With DFT-r2SCAN, we obtain for Mo₂TcSi (P4₂/mmc, tetragonal) a bulk modulus B_0 of 274 GPa.